When the (1 0 $\bar{3}$) face of Ni$_4$Ge$_3$Si (space group P2$_1$/m, no. 11) (spin polarisation off) is calculated with r2SCAN meta-GGA, the work function is 4.68 eV.

When the (3 0 1) face of WTa$_2$B$_2$ (space group P4/mbm, no. 127) is calculated with r2SCAN meta-GGA, the work function is 4.33 eV.